DFT results

| crystal | system | functional | remark | result |
|---|---|---|---|---|
| cubic diamond (carbon) | substitutional Zn impurity (ZnC), charge -1, spin 1/2, about C3v symmetry, nucleus: C with 4 C at 1.53 to 1.55 Å, 5.28 Å from the atom with the most spin, mean of 3 alike | DD-PBE0 on HSE06 geometries | - | ¹³C isotropic hyperfine parameter a_iso 7.00 MHz; ¹³C anisotropic hyperfine parameter b (A∥ = a + 2b) 1.25 MHz; atomic spin population (Voronoi partitioning) 0.009 electrons |
| 4H-carborundum | substitutional Ta on the Si site (TaSi), 4H polytype, charge 0, spin 1/2, on the quasi-cubic site of Si, about C1 symmetry, nucleus: C with 3 Si at 1.85 to 1.86 Å and 1 Ta at 2.08 Å, 2.08 Å from the atom with the most spin | r²SCAN on HSE06 geometries | not fully relaxed; in a test radical the isotropic part was over 25% off the all-electron value | ¹³C isotropic hyperfine parameter a_iso -4.89 MHz; ¹³C anisotropic hyperfine parameter b (A∥ = a + 2b) 2.23 MHz |